Ba2LaZrO6 [C2/m] by PBEsol => min. optical phonon freq. at Γ (imag. as negative) 55.16 1/cm
ordered BaHf0.5Zr0.5O3 [Fm-3m], -3% equibiaxial strain in (001), other strain components zero by r²SCAN => min. optical phonon freq. at Γ (imag. as negative) -100.2 1/cm
CaCo2Si2 [I4/mmm], +1.2% biaxial strain in the (001) plane by PET-MAD-S 1.6 (machine-learned potential) => min. optical phonon freq. at Γ (imag. as negative) 206.6 1/cm
Ba2HgO3 [R-3m] by PBEsol => min. optical phonon freq. at Γ (imag. as negative) 49.17 1/cm
HfZr2S6 [R-3] by HSE06+D3 => min. optical phonon freq. at Γ (imag. as negative) 61.75 1/cm
La2C2N4ClF [Pm] by r²SCAN => min. optical phonon freq. at Γ (imag. as negative) 79.73 1/cm, average high-frequency dielectric constant 4.123, direction-averaged n(0) 2.031
zinc oxide, ε_biax = -1.2% in the (10-10) plane by HSE06 => min. optical phonon freq. at Γ (imag. as negative) 97.20 1/cm
CdPbF6 [R-3], +3% biaxial strain in the (0001) plane by PET-MAD-S 1.6 (machine-learned potential) => min. optical phonon freq. at Γ (imag. as negative) 90.70 1/cm